Calculations on the Li-Pt-Sn compound Li<sub>2</sub>Pt<sub>2</sub>Sn in P-3m1, no. 164 with r2SCAN+rVV10 yield a magnetic moment of 0.00 μB/atom.
With r2SCAN, we obtain for the sodium barium oxide NaBa<sub>3</sub>O in Amm2, no. 38 a volume of 47.2 Å³/atom.